Formula  Symmetry  Theory  Remark  Hole effective mass (harmonic mean over directions) [m₀]
Bi2WO6  C2/m  AK13  doubtful  2.301
ordered ZrS1.5Se0.5  Pm  r2SCAN+D3(BJ)  -  0.745